When the band of the antisymmetric C-H stretch of CH3 bonded to Ga (4 modes per cell) at the reacting site before the step O-GaMe2* + H2O → O-GaMe(OH)* + CH4 (earlier: GaMe3 binds at O-H and loses Me as CH4) on a-InGaZnO$_{4}$ (6.9 OH/nm²) (in-plane cell area of 1.2 nm²) is calculated with GGA-PBEsol (remark: such values missed their lab check in r2SCAN+rVV10; one small patch, and a learned potential made the glass; noisy force constants), the harmonic vibrational frequency (intensity-weighted average) is 3042 1/cm.
When an O atom (bonded to 3 In; 2.64 Å from the defect) at interstitial H (charge +1; as a hydroxyl; nearest metals In at 2.4 Å, In at 2.6 Å, In at 2.7 Å, Ga at 2.8 Å and Ga at 2.8 Å) in non-crystalline In–Ga–Zn oxide with [In]:[Ga]:[Zn] = 4:1:1 is calculated with r²SCAN (remark: such values missed their lab check; a learned potential made the glass; includes a lasting rearrangement of the glass), the ¹⁷O quadrupole coupling constant (C_Q) is 5.01 MHz and the asymmetry parameter η of the electric field gradient tensor is 0.64.